DFT results

Calculations on Tl3SbS3 [R3m] with DFT (r2SCAN) yield a theoretical smallest direct gap of 1.78 eV.
With hybrid DFT (HSE06), we obtain for PdMoO4 [P42/m] an enthalpy of formation of -1.4 eV per atom.
Calculations on Tl2SBr6 [Fm-3m] with derived from G₀W₀@r2SCAN (with r2SCAN's spin-orbit coupling added) yield a theoretical absolute offset from 1.7 eV of the G₀W₀ energy gap Eg including spin-orbit interaction of 0.58 eV.
Calculations on γ-Sr2GeSe4 (temperature: 300) with Boltzmann equation in PET-MAD, on a structure that the potential relaxed and DFT didn't yield a ratio of coherences' conductivity κC to total lattice thermal conductivity at 300 K (Boltzmann equation, machine-learned force field) of 48 %, a Γ_4ph/Γ_total of heat-carrying modes (300 K, BTE, ML potential) of 14 % and a MFP below which phonons contribute 50% of κ_lat at 300 K (ML potential, BTE) of 1.3 nm.
With r2SCAN+rVV10, we obtain for Na4AuBi5 [P4/mmm] a crystallographic density Dx of 8.11 g/cm^3, a formation energy with respect to competing phases of 87 meV atom⁻¹, a cohesive energy per atom of 2.34 eV per atom and a total DOS at the Fermi energy of 0.38 per eV per atom.
Calculations on Cs3Ge3BrCl8 [Amm2] with r2SCAN+rVV10 yield an enthalpy of formation of -1.6 eV per atom.
Calculations on LiMgIrAl [R-3m] with DFT (r2SCAN) yield a net spin moment of 0.0 μB per atom.
With r2SCAN, for the best-conducting or the mean polarisation, we obtain for AgSn5Sb3P [R3m] a lowest plasmon energy for the most conductive or the average polarisation of 14.89 eV.
With r2SCAN, of the electrons alone, at long wavelengths, we obtain for AcOCl [P4/nmm] a birefringence magnitude of 0.033 and a refractive index of 1.950.
Calculations on TbPO4 [I41/amd] with DFT (r2SCAN) (remark: 4f moments left out) yield a net spin moment of 0.0 μB per atom.
Calculations on SrPtGa3 [Cmcm] with DFT (r2SCAN) yield a r2SCAN resistivity of a square wire of width 8 nm at 300 K of 42.3 micro-ohm cm.
Calculations on HfNI [Cmcm] with r2SCAN, of the electrons alone yield a birefringence magnitude of 0.536 and a refractive index of 2.278.